First-principles data

- Ba₃CeU₂O₉ (space group P3m1, No. 156): r²SCAN+U heat of formation -3.45 eV atom⁻¹
- LaMgGa (space group P-62m): r2SCAN meta-GGA N(E_F) 0.15 per eV per atom
- VCrRuGa (space group F4̄3m, No. 216): r2SCAN meta-GGA J_s 0.43 T, spin polarisation at the Fermi level -94 %
- CuAgAu₄Zn₂ (space group R3̄m, No. 166): r2SCAN meta-GGA cell volume per atom 15.8 Å^3/atom
- SrZn₂Bi₂ (space group P3̄m1, No. 164): r²SCAN+rVV10 plasma frequency 1.23 eV, Fermi velocity v_F (rms) 5.41 ×10⁵ m/s, ρλ 200 ×10⁻¹⁶ Ω m², lowest plasma frequency ω_p 0.75 eV, largest principal plasma frequency 1.41 eV, ρ × λ (best axis) 164 ×10⁻¹⁶ Ω m²
- SrCu₃S₃ (space group R3̄, No. 148): r2SCAN meta-GGA bulk modulus 68 GPa
- CaAlTeO6 (space group P-31c): r2SCAN meta-GGA J_s 0.11 T, spin polarisation at the Fermi level -100 %
- ZrTiTe₃ (space group P2₁/m, No. 11): r²SCAN+rVV10 cell volume per atom 26.7 Å^3/atom